DFT results

| Formula | Space group | System | Method | Remark | Result |
|---|---|---|---|---|---|
| La2Rh4NiPdB2 | I4/mmm | -3% uniaxial strain along [001] | rev-vdW-DF2 | - | density of states within about 0.2 eV of the Fermi energy 0.138 states/eV per atom |
| Zr2CTe | #194 | with the lattice vectors of Zr2BTe | r²SCAN+SOC | - | density of states within about 0.2 eV of the Fermi energy 0.261 states/eV per atom |
| GaBAsSb | #25 | at p = 6 GPa | OFR2 | - | density of states within about 0.2 eV of the Fermi energy 0.036 states/eV per atom |
| LaAgTe | #129 | [100] axis strained uniaxially by +0.75% | PBEsol | - | density of states within about 0.2 eV of the Fermi energy 0.264 states/eV per atom; E(ε) − E(0) 0.172 meV/atom; uniaxial stress (tension positive) 0.258 GPa |
| WRh | P4/mmm | - | HSE06 | - | density of states within about 0.2 eV of the Fermi energy 0.336 states/eV per atom; Fermi velocity averaged over the Fermi surface 10.23 10⁵ m/s |
| BaCaMo2N2 | #115 | - | LDA | - | density of states within about 0.2 eV of the Fermi energy 0.360 states/eV per atom |
| ZrAl | #62 | - | rMS-RPBEl | - | density of states within about 0.2 eV of the Fermi energy 0.457 states/eV per atom |
| BiTe | #225 | - | LDA | - | density of states within about 0.2 eV of the Fermi energy 0.772 states/eV per atom; Fermi velocity averaged over the Fermi surface 12.24 10⁵ m/s |
| TiCuAl | #129 | - | WC | - | density of states within about 0.2 eV of the Fermi energy 0.627 states/eV per atom |
| Rh3Ga | #221 | - | LDA | - | density of states within about 0.2 eV of the Fermi energy 1.068 states/eV per atom; Fermi velocity averaged over the Fermi surface 2.964 10⁵ m/s; polycrystalline shear modulus in the Voigt-Reuss-Hill approximation 65.87 GPa; isotropic Young's modulus in the Voigt–Reuss–Hill (VRH) scheme 182.3 GPa; elastic stiffness constant C11 297.2 GPa; elastic stiffness constant C12 243.2 GPa |
| W3Mo2C5 | P-6m2 | - | vdW-DF2 | - | density of states within about 0.2 eV of the Fermi energy 0.199 states/eV per atom |
| MgScIrCu | #216 | - | LDA | - | density of states within about 0.2 eV of the Fermi energy 0.539 states/eV per atom; Fermi velocity averaged over the Fermi surface 5.107 10⁵ m/s |
| Zr6Si2Al | #189 | - | HSE06 | - | density of states within about 0.2 eV of the Fermi energy 0.659 states/eV per atom |
| Ta2TiMoSi4 | #25 | - | OFR2 | - | density of states within about 0.2 eV of the Fermi energy 0.435 states/eV per atom |
| KNaGa2Si2 | #99 | with the lattice vectors of KNaAl2Si2 | r²SCAN | doubtful | density of states within about 0.2 eV of the Fermi energy 0.122 states/eV per atom |
| TiSn2Se6 | #12 | - | LDA | - | density of states within about 0.2 eV of the Fermi energy 0.360 states/eV per atom |
| Ta4WRu3 | #123 | - | PBEsol | - | density of states within about 0.2 eV of the Fermi energy 0.905 states/eV per atom; polycrystalline shear modulus in the Voigt-Reuss-Hill approximation 69.81 GPa; isotropic Young's modulus in the Voigt–Reuss–Hill (VRH) scheme 192.8 GPa; elastic stiffness constant C11 326.5 GPa; elastic stiffness constant C12 283.1 GPa; elastic stiffness constant C13 197.7 GPa |
| La3Zn2 | #139 | - | PBEsol | - | density of states within about 0.2 eV of the Fermi energy 1.014 states/eV per atom; polycrystalline shear modulus in the Voigt-Reuss-Hill approximation 23.33 GPa; isotropic Young's modulus in the Voigt–Reuss–Hill (VRH) scheme 57.72 GPa; elastic stiffness constant C11 64.57 GPa; elastic stiffness constant C12 27.60 GPa; elastic stiffness constant C13 25.19 GPa |
| TaWCSe2 | #156 | - | HSE06+D3(BJ) | - | density of states within about 0.2 eV of the Fermi energy 0.254 states/eV per atom; polycrystalline shear modulus in the Voigt-Reuss-Hill approximation 69.13 GPa; isotropic Young's modulus in the Voigt–Reuss–Hill (VRH) scheme 168.3 GPa; elastic stiffness constant C11 272.6 GPa; elastic stiffness constant C12 80.75 GPa; elastic stiffness constant C13 36.06 GPa |
| Ca2Li3Ga | Cm | on the lattice of Ca2Au3Ga | r²SCAN+SOC | - | density of states within about 0.2 eV of the Fermi energy 0.612 states/eV per atom |
| Ge2Sb2O | Cmc21 | - | vdW-DF3-opt2 | doubtful: it relaxed to a cell whose proportions differ from the given one's by over 8% | density of states within about 0.2 eV of the Fermi energy 0.195 states/eV per atom |
| ZrNbF6 | #225 | with the lattice vectors of TiNbF6 | r²SCAN | doubtful: a missing or small moment may come from starting with too little spin, or none | density of states within about 0.2 eV of the Fermi energy 0.962 states/eV per atom |
| ZrTiN2 | #187 | - | PBEsol | - | density of states within about 0.2 eV of the Fermi energy 0.275 states/eV per atom; Fermi velocity averaged over the Fermi surface 4.300 10⁵ m/s; polycrystalline shear modulus in the Voigt-Reuss-Hill approximation 149.8 GPa; isotropic Young's modulus in the Voigt–Reuss–Hill (VRH) scheme 379.7 GPa; elastic stiffness constant C11 513.3 GPa; elastic stiffness constant C12 153.5 GPa |
| Au2AgSn2 | P-3m1 | - | AM05 | - | density of states within about 0.2 eV of the Fermi energy 0.339 states/eV per atom |